HSE06 ΔSCF on r2SCAN+rVV10 geometries run on hydroxylated anatase TiO2(001), with 4.7 terminal OH per nm², C atom (bonded to 3 H and C; 2.1 Å above the adsorbate-free surface's top heavy atom) of intact adsorbed iPrOH, coverage 0.78 per nm² (remark: not checked against measurements; the real surface's full reconstruction is left out) finished: core-level C 1s binding-energy shift (relative to C bonded to 3 H and C in gaseous iPrOH, 1.52 Å from its heavy neighbour) = -0.01 eV
HSE06 ΔSCF on r2SCAN+rVV10 geometries run on OH- and H-passivated Si(100)-2×1 (one of each per dimer, OH lining one side of the row and H the other), C atom (bonded to 3 H and B; one of 3 alike) of intact adsorbed BMe3, at a coverage of 0.85/nm² (remark: not checked against measurements; the surface is metastable, as it has a lower form) finished: core-level C 1s binding-energy shift (relative to C bonded to 3 H and B in gaseous BMe3) = -2.33 eV